Computed values

Calculations on Nb3Al2N (space group P4132) with r²SCAN yield a rms displacement along one axis at 0 K (Nb) of 0.032 Å, a rms displacement along one axis at 0 K (Al) of 0.047 Å and a rms displacement along one axis at 0 K (N) of 0.051 Å.

Calculations on Ti2Pt2GaSb (space group I-42d) with r²SCAN yield a rms displacement along one axis at 0 K (Ti) of 0.040 Å, a rms displacement along one axis at 0 K (Pt) of 0.029 Å, a rms displacement along one axis at 0 K (Ga) of 0.040 Å and a rms displacement along one axis at 0 K (Sb) of 0.032 Å.

Calculations on SrNH (space group Pnma) with r²SCAN yield a rms displacement along one axis at 0 K (Sr) of 0.043 Å, a rms displacement along one axis at 0 K (N) of 0.071 Å and a rms displacement along one axis at 0 K (H) of 0.151 Å.

Calculations on Ca3IrO6 (space group P21/c) with r²SCAN yield a rms displacement along one axis at 0 K (Ca) of 0.049 Å, a rms displacement along one axis at 0 K (Ir) of 0.026 Å and a rms displacement along one axis at 0 K (O) of 0.059 Å.

Calculations on PdCr2O6 (space group Pnnm) with r2SCAN+U yield a rms displacement along one axis at 0 K (Pd) of 0.028 Å, a rms displacement along one axis at 0 K (Cr) of 0.036 Å and a rms displacement along one axis at 0 K (O) of 0.051 Å.

With r2SCAN+U, we obtain for CoCrSbO6 (space group P42nm) a rms displacement along one axis at 0 K (Co) of 0.032 Å, a rms displacement along one axis at 0 K (Cr) of 0.034 Å, a rms displacement along one axis at 0 K (Sb) of 0.028 Å and a rms displacement along one axis at 0 K (O) of 0.051 Å.

Calculations on MnN4H8Cl2 (space group C2/m) with r2SCAN+rVV10 yield a rms displacement along one axis at 0 K (Mn) of 0.054 Å, a rms displacement along one axis at 0 K (N) of 0.070 Å, a rms displacement along one axis at 0 K (H) of 0.142 Å and a rms displacement along one axis at 0 K (Cl) of 0.064 Å.

With r2SCAN+rVV10, we obtain for Cd3BeTe4 (space group P-43m) a rms displacement along one axis at 0 K (Cd) of 0.047 Å, a rms displacement along one axis at 0 K (Be) of 0.076 Å and a rms displacement along one axis at 0 K (Te) of 0.041 Å.

With r2SCAN+rVV10, we obtain for SiS2-type BeBr2 a rms displacement along one axis at 0 K (Be) of 0.074 Å and a rms displacement along one axis at 0 K (Br) of 0.054 Å.

With r²SCAN, we obtain for MgZnZrO4 (space group Imma) a rms displacement along one axis at 0 K (Mg) of 0.050 Å, a rms displacement along one axis at 0 K (Zn) of 0.042 Å, a rms displacement along one axis at 0 K (Zr) of 0.034 Å and a rms displacement along one axis at 0 K (O) of 0.053 Å.

With r²SCAN, we obtain for ilmenite-type LiAsO3 a rms displacement along one axis at 0 K (Li) of 0.087 Å, a rms displacement along one axis at 0 K (As) of 0.033 Å and a rms displacement along one axis at 0 K (O) of 0.051 Å.

Calculations on CaRh2Sn (space group Fm-3m) with r²SCAN yield a rms displacement along one axis at 0 K (Ca) of 0.045 Å, a rms displacement along one axis at 0 K (Rh) of 0.038 Å and a rms displacement along one axis at 0 K (Sn) of 0.034 Å.